Simulation summary

According to r2SCAN, CoRhIr2 (P4/mmm) has a mass density of 17.08 g/cm^3, a crystal binding energy relative to isolated atoms of 6.05 eV atom⁻¹ and an electronic DOS g(E_F) of 0.904 per eV per atom.
According to r2SCAN, Mn5C2 (C2/c) has a largest atom-resolved magnetic moment of 3.01 μB, a μ_0M_s of 0.20 T, a Fermi-level spin polarization magnitude of 13 % and an energy gain of the FM state over the most stable alternative spin configuration of -97 meV per magnetic atom.
According to vdW-DF3-opt2, Ge3As2Te6 (R-3m) has an atomic volume of 27.2 A^3/atom.
At the r²SCAN+U level, RhVOF4 (Cc) (remark: the magnetic order is undecided) shows a largest atom-resolved magnetic moment of 1.51 μB, a μ_0M_s of 0.29 T and an energy gain of the FM state over the most stable alternative spin configuration of 0.0 meV per magnetic atom.
According to r2SCAN, ZnNiCr4Te8 (F-43m) has a heat of formation of -0.42 eV atom⁻¹.
According to r2SCAN, Mg2Al2O5 (Amm2) has an atomic volume of 9.4 A^3/atom.
According to r2SCAN, TiW2Ni (Pmma) has a magnetic moment of 0.00 μB/atom.
Measurements on Bi (R-3m) find a cohesive energy of 2.15 eV per atom. Measurements on Bi (phase not stated) find a density of 9.8 g/cm³ (solid phase). At the r²SCAN+rVV10 level, Bi (Cmce) shows a mass density of 9.78 g/cm^3, an energy relative to the most stable decomposition products of 43 meV/atom, a crystal binding energy relative to isolated atoms of 2.48 eV atom⁻¹ and an electronic DOS g(E_F) of 0.16 per eV per atom.
According to HSE06, Cs2UO4 (I4/mmm) has a magnetic moment of 0.00 μB/atom.
According to r2SCAN, Pd3AgSe (Pa-3) has a shear modulus of elasticity of 23 GPa and a modulus of elasticity in tension of 65 GPa.
At the r²SCAN+U level, FeZrO4 (Pc) shows a largest atom-resolved magnetic moment of 3.88 μB, a μ_0M_s of 0.00 T and an energy gain of the FM state over the most stable alternative spin configuration of -223 meV per magnetic atom.
At the r2SCAN level, Hf3Ta2Ga2Si (Cmcm) shows a bulk modulus B of 161 GPa.